Calculated properties

Calculations on Al1 Hf4 N12 V1 Zr6 (space group C2) with DFT (PBEsol) yield an energy of formation of -1.74 eV/atom.